Calculated properties

Q: What does r2SCAN-D4//ωB97X-D3(BJ) give for the gas-phase ion-pair formation e⁻ + 4-MeOC6H4NH2 → C6H6N⁺ (SMILES Nc1cc[c]cc1) + OCH3⁻ + e⁻ (parent molecule: 4-methoxyaniline) (remark: not checked against measurements)?
A: The thermodynamic energy threshold E_thr at 0 K is 10.05 eV.

Task: estimate the DD-r2SCAN result for C on O's site next to interstitial H in α-Al2O3 [R-3c] (in its lowest form at each charge) (remark: the supercell may bias an open shell's anisotropy; not checked against measurements).
Answer: P_min (q = 0), lowest principal value of the elastic dipole tensor P_ij (P > 0 for expansion) 5.6 eV, middle principal value of the elastic dipole tensor P_ij at q = 0 (positive = expands the crystal) 7.0 eV and largest eigenvalue of the defect force-dipole tensor at charge 0 (positive when the defect expands the lattice) 20.4 eV

Task: estimate the DFT-LDA result for tetragonal Hf0.5Zr0.5O2:Ti (P42/nmc, Ti at 6.25% of cations) (clamped to the polar phase's (111) plane at -1% biaxial strain, in its own lowest orientation, one quasi-random Hf15Zr15Ti2O64 cell) (remark: not checked against measurements; the tetragonal cell is distorted, and is tetragonal only on average).
Answer: average high-frequency dielectric constant ε_∞ 5.43

Task: estimate the HSE06 hybrid DFT result for near-interfacial V_O in an amorphous Al2O3/InGa3Zn2O8 bilayer, both layers amorphous (6.5 Å into the amorphous InGa3Zn2O8 from interface 2, at a site bonded to 1 Ga + 2 In + 1 Zn) (remark: one site in one model; the glass itself may hold the carrier; a nearby site is lower; a lower state of another sort isn't counted; not converged with the cell's size; a lower structure may be missing; this method missed its lab check).
Answer: trap energy E_T − E_V for the +2/0 transition, with respect to the a-InGa3Zn2O8 valence band 2.75 eV, trap depth below the conduction band of amorphous InGa3Zn2O8, +2/0 transition 0.11 eV, trap energy E_T − E_V for the +2/0 transition, with respect to the a-Al2O3 valence band 2.34 eV and trap depth below the conduction band of amorphous Al2O3, +2/0 transition 3.10 eV

Q: What does HSE06 hybrid DFT give for a C_i center in m-HfO2 (net spin 1 μB at charge +3 and 0 μB at charge +2, in a metastable form at charge +2) (remark: one charge is never the lowest (negative U); such values missed their lab check)?
A: The Franck–Condon shift d_FC in charge state +3, from the geometry of charge state +2 is 1.87 eV, the Huang–Rhys factor in charge state +3, starting from the geometry of charge state +2 is 49, the energy of the effective phonon mode at charge +3, 1D configuration coordinate for the +3/+2 transition is 34 meV, the Franck–Condon shift d_FC in charge state +2, from the geometry of charge state +3 is 1.86 eV, the Huang–Rhys factor in charge state +2, starting from the geometry of charge state +3 is 44 and the energy of the effective phonon mode at charge +2, 1D configuration coordinate for the +3/+2 transition is 39 meV.

Task: estimate the PBEsol ΔSCF on HSE06 geometries result for an O atom (bonded to 3 Si at 1.75 to 1.78 Å; 1.8 Å from the defect's centre; 4.0 Å into the amorphous SiO2 from the interface at the Si face (0001) of 4H-SiC) at a Si dangling bond (backed by three O) (charge +1; 4.3 Å into the amorphous SiO2 from the interface at the Si face (0001) of 4H-SiC) in a stack of SiO2 on the polar faces of 4H-SiC (remark: atoms' shifts narrowly missed their lab check; one small model of the interface).
Answer: ΔBE (O 1s, same atom, with defect minus without) 2.73 eV, O 1s chemical shift due to initial-state effects, relative to the same atom in the defect-free system 2.93 eV and final-state contribution to the O 1s core-level shift relative to the same atom without the defect -0.20 eV

Task: estimate the harmonic transition-state theory on optB88-vdW//rev-vdW-DF2 result for NH3* → NH2* + H* on acac-precovered Rh(111) (1.3 acac/nm²) (1.57 nm² cell, acac: acetylacetonate) (remark: the same calculation in rev-vdW-DF2 missed its lab check on clean surfaces' barriers).
Answer: base-10 logarithm of the forward reaction rate constant in s⁻¹ at 200 °C -0.1, base-10 logarithm of the forward reaction rate constant in s⁻¹ at 300 °C 2.2, base-10 logarithm of the forward reaction rate constant in s⁻¹ at 400 °C 3.9 and base-10 logarithm of the per-site reverse rate constant in s⁻¹ at 300 °C and unit coverages 4.4

Task: estimate the r2SCAN-D4//ωB97X-D3(BJ) result for the gas-phase dissociative electron attachment e⁻ + SiCpMe3 → SiCpMe2 + CH3⁻ (remark: not checked against measurements).
Answer: thermodynamic energy threshold E_thr at 0 K 3.73 eV

Task: estimate the r2SCAN+SOC + Boltzmann transport with a constant relaxation time result for LuRh3B2 [P6/mmm] (r2SCAN structure) (remark: the same calculation in r2SCAN missed its lab check on Hall coefficients for a constant mean free path; may not be converged; so anisotropic that a polycrystal's value can lie far from the mean).
Answer: ordinary Hall coefficient R_0 at 295 K in a weak field parallel to a (negative for electron-like carriers) 1.90 ×10⁻¹⁰ m³/C, ordinary weak-field Hall coefficient at 295 K with the field along the c axis (negative for electron-like carriers) 0.577 ×10⁻¹⁰ m³/C and direction-averaged ordinary low-field Hall coefficient R_H at 295 K (negative for electrons) 1.46 ×10⁻¹⁰ m³/C

Task: estimate the rev-vdW-DF2 result for Mo(NMe2)4 adsorbed on bare RuO2(110) (coverage 0.85 per nm², intact) (remark: at best metastable, as a reacted form is lower in r2SCAN+rVV10).
Answer: shortest Mo_ads–Ru_surf bond distance 2.60 Å

Q: What does HISS give for N on O's site in amorphous In-Zn oxide (In:Zn = 2:1) (at an O site originally bonded to In at 2.09 Å, In at 2.09 Å, In at 2.12 Å, Fermi level at the conduction band minimum, against ½N2 and ½O2) (remark: a learned potential made the glass; not checked against measurements, and a related check on crystals missed; one site in one model)?
A: The formation energy in charge state +1 is 4.86 eV.

Task: estimate the r2SCAN+rVV10 result for one Zr atom on free-standing graphene with a Stone-Wales defect (where it lands, in a periodic sheet of 72 atoms) (remark: the atom heals the defect).
Answer: electron work function at the surface on the atom's side 3.60 eV

Q: What does rev-vdW-DF2 give for the band of the O-H stretch of hydrogen-bonded OH bonded to Si (mixed with the N-H stretch of hydrogen-bonded NH bonded to two Si; the lower in wavenumber of 2 such; one mode per cell) on a-Si2N2O surface (1.7 NH2 nm⁻², 3.4 OH nm⁻², 3.4 NH nm⁻²) (1.2 nm² cell) (remark: such values missed their lab check in r2SCAN+rVV10; one small patch, and a learned potential made the glass)?
A: The band position (harmonic approximation) is 3409 cm^-1.

Task: estimate the r2SCAN+rVV10//rev-vdW-DF2 result for the reaction H2* → 2 H* on Ni/Si-terminated NiSi(111) precovered with 5.2 H per nm² (1.16 nm² cell) (remark: not checked against measurements; the layer rearranges into a higher form than its reference, and a lower one may exist; the search may have missed a lower arrangement of the layer).
Answer: reaction energy for separately adsorbed reactants and products 0.06 eV

Task: estimate the transition-state theory on RPBE with r2SCAN+rVV10's prefactor result for an O monomer on Ta(110) (remark: the same calculation in r2SCAN+rVV10 missed its lab check on barriers).
Answer: single-path hopping rate in the most favourable direction at 25 °C 180000 s⁻¹, single-path hopping rate in the most favourable direction at 100 °C 6e+06 s⁻¹, single-path hopping rate in the most favourable direction at 250 °C 3.4e+08 s⁻¹ and single-path hopping rate in the most favourable direction at 400 °C 3.1e+09 s⁻¹

Task: estimate the HSE06-D3(BJ)//r2SCAN+rVV10 result for the reaction O-[C3H9Si]* + Ru(acac)3 → O-Ru(acac)2* + [C3H9Si]acac (Ru(acac)3 = tris(acetylacetonato)ruthenium) at a full inhibitor layer of (dimethylamino)trimethylsilane (bound by SiMe3(NMe2) + H* → SiC3H9* + C2H7N; 2.8 per nm²) on a-SiO2 with a surface OH coverage of 4.1 per nm² (1.45 nm² cell) (remark: not checked against measurements; from a constrained structure, not a true saddle; one patch of a glass that a learned potential made; the slab has a lower form).
Answer: E_TS − E(separated reactants) 3.54 eV

Q: What does DFT-LDA give for wurtzite AlN doped with 41.7% Sc on the cation sites ((0001) film at +2% biaxial strain, one quasi-random Al28Sc20N48 cell, single domain) (remark: not checked against measurements)?
A: The piezoelectric tensor element e31 is -1.09 C/m², the piezoelectric tensor element e15 is -0.09 C/m² and the e31,f is -9.48 C/m².

Task: estimate the r2SCAN meta-GGA result for near-interfacial V_O in an amorphous HfO2/Al2O3 bilayer, both layers amorphous (0.9 Å into the amorphous Al2O3 from interface 1, total charge 0, reaction: the O vacancy + H2 → 2 H on its cations) (remark: one path at one site in one model; the products have a lower arrangement; only H's modes are counted; not checked against measurements).
Answer: ZPE(TS) − ZPE(initial state), H isotope -0.115 eV, zero-point energy contribution to the forward reaction barrier for deuterium -0.081 eV, ΔZPE of the reverse barrier with hydrogen -0.066 eV, zero-point vibrational energy correction to the reverse activation barrier, deuterium isotope -0.047 eV, zero-point energy contribution to ΔE of reaction, with hydrogen -0.048 eV and ZPE correction to ΔE_rxn with D in place of H -0.034 eV

Task: estimate the r2SCAN meta-GGA result for an In atom (bonded to 5 O; 3.74 Å from the defect) at an O vacancy holding one H (charge +1; as H on metal; the missing O was bonded to 1 In, 1 Ga and 1 Zn; nearest metals Ga at 1.5 Å, Zn at 2.4 Å, In at 3.3 Å, Zn at 3.4 Å and Zn at 3.4 Å) in low-density non-crystalline InGaZnO4 (mass density 5.24 g/cm³) (remark: not checked against measurements; a learned potential made the glass; without the cell's charged background, about 0.2 eV higher per unit of positive charge; with the core hole its sign may differ).
Answer: In 1s XPS binding energy shift (initial-state approximation) referenced to the mean of all In sites in the defect-free film -0.33 eV and initial-state In 1s core-level shift (CLS) from the same atom's binding energy in the pristine structure -0.10 eV

Task: estimate the r2SCAN meta-GGA result for an O atom (bonded to 2 Ga and 2 Zn; 3.13 Å from the defect) at an O vacancy (charge +2; the missing O was bonded to 1 In, 1 Ga and 2 Zn; nearest metals Zn at 1.7 Å, Zn at 2.1 Å, Ga at 2.3 Å, In at 2.7 Å and Zn at 3.1 Å) in amorphous oxide with a metal composition of In:Ga:Zn = 1:1:4 (remark: not checked against measurements; a learned potential made the glass; without the cell's charged background, about 0.2 eV higher per unit of positive charge; with the core hole its sign may differ).
Answer: O 1s XPS binding energy shift (initial-state approximation) referenced to the mean of all O sites in the defect-free film 1.06 eV and initial-state O 1s core-level shift (CLS) from the same atom's binding energy in the pristine structure 0.17 eV

Task: estimate the RPBE result for Co(0001) with one in four surface atoms substituted by Ag (remark: the added element's arrangement is assumed).
Answer: ε_d − E_F of surface-layer Ag -4.03 eV

Task: estimate the r2SCAN+rVV10 result for originally adsorbate-free diamond(100) with rows of non-buckled dimers in 2×1 order, with 23.7 O nm⁻² added by adsorption (1.01 nm² cell) (remark: a rebuilt layer, which a real surface needn't reach; from a provisional projection; r2SCAN+rVV10's magnetism here may be an artefact).
Answer: back-bond strength as mean ICOHP before modification, C–C bonds that stay intact at surface C bonding to 1 added O -11.26 eV and avg. ICOHP (C–C back bonds, intact), after modification, surface C bound to 1 added O -10.74 eV

Task: estimate the PBE0-D3(BJ)//ωB97X-D3(BJ) result for the gas-phase dissociation Pt(cod) → Pt + cod (cod: 1,5-cyclooctadiene) (remark: not checked against measurements; a ground state's spin is unsure).
Answer: dissociation energy at 0 K 2.52 eV

Q: What does r2SCAN+rVV10 give for a surface Mo atom (bonded to 10 Mo, and to F of the adsorbate; level with the adsorbate-free surface's top heavy atom; one of 2 alike) beside intact adsorbed hexafluorobutadiene on clean Mo(110) surface (coverage 0.89 per nm²) (remark: at best metastable, as a reacted form is lower)?
A: The length of the shortest molybdenum–molybdenum bond is 2.66 Å, the maximum bond distance r_max(Mo–Mo) is 3.17 Å and the Mo–F bond length to the adsorbate is 2.50 Å.